Computed values

Calculations on monoclinic SrLaZnRuO6 (P21, #4) with r2SCAN yield a density of 6.55 g/cm³, an energy above competing phases of -16 meV/atom and a cohesive energy of 5.45 eV/atom.

With PBEsol, we obtain for tetragonal Ti2Re (I4/mmm, #139) a density of 10.10 g/cm³, an energy above competing phases of 40 meV/atom and a states at Fermi level of 1.49 per eV per atom.

Calculations on SrLa2Te4 (I-42d) with HSE06 yield a calculated band gap of 1.90 eV.

Calculations on trigonal CaAl2Ge2O8 (P-3, #147) with HSE06 yield a calculated least direct gap of 5.78 eV and a calculated band gap with spin-orbit coupling of 5.67 eV.

With r2SCAN, we obtain for NaBr (P63/mmc) a net magnetic moment of 0.00 μB/atom.

Calculations on Ru3Al2Ge4 (Cmcm) with r2SCAN yield a net magnetic moment of 0.00 μB/atom.

With PBEsol, we obtain for cubic Cu2MnSn (Fm-3m, #225) a density of 8.70 g/cm³, an energy above competing phases of 161 meV/atom and a states at Fermi level of 0.39 per eV per atom.

With AFQMC on cohesion (with the RPA's size correction), we obtain for wurtzite gallium(III) arsenide a cohesive energy by AFQMC of 3.387 eV per atom and a share of the cohesive energy that comes from correlation of 49 %. Experimentally, GaAs (F-43m) has a cohesive energy of 3.26 eV per atom (printed per chemical bond, four bonds per atom pair).